DFT results

compound & space group & theory & heat of formation [eV per atom] \\
\hline
TiMo$_{6}$Se$_{6}$S$_{2}$ & R$\bar{3}$ & r2SCAN & -0.71 \\
Ga1 Nb1 O5 Sb1 & P-1, #2 & r²SCAN+rVV10 & -2.23 \\
magnesium niobium silicide (MgNb$_{2}$Si) & P4bm & r2SCAN & -0.35 \\
yttrium bismuth oxide (Y$_{3}$BiO$_{6}$) & P1 & r²SCAN+rVV10 & -3.25 \\
AlGe$_{2}$N$_{3}$ & P3m1 & r2SCAN & -0.47 \\
strontium gadolinium aluminum oxide (Sr$_{3}$GdAl$_{8}$O$_{16}$) & P2$_{1}$ & r2SCAN & -3.26 \\
Sc$_{2}$Be$_{6}$C$_{4}$O & R$\bar{3}$m & r2SCAN & -0.87 \\
barium gadolinium oxide (BaGdO) & P4/mmm & r2SCAN & -2.01 \\